Relaxed structures from a DFT study of the gas-phase ligand exchange SiH2(CH3)(N(CH3)2) + AlH3 → SiH3N(CH3)2 + AlH2(CH3)

They can include metastable forms and fragments. Learned potentials proposed many of the starting structures.

The reactants' complex (1 Al, 3 C, 14 H, 1 N and 1 Si atoms, singlet), relaxed in ωB97X-D3(BJ):
20
pbc="F F F"
C 1.01 -2.222 -0.154
H 0.416 -2.489 -1.039
H 1.964 -1.794 -0.496
H 1.231 -3.141 0.413
Si 0.081 -1.056 0.944
H -1.258 -1.552 1.325
H 0.857 -0.753 2.181
N -0.171 0.543 0.161
C -1.176 1.324 0.922
H -0.858 1.46 1.971
H -2.14 0.799 0.901
H -1.306 2.308 0.451
C 1.092 1.306 0.047
H 1.845 0.702 -0.477
H 1.474 1.587 1.042
H 0.915 2.219 -0.542
Al -0.91 0.23 -1.71
H -1.52 1.678 -2.031
H 0.402 -0.194 -2.53
H -1.946 -0.955 -1.379
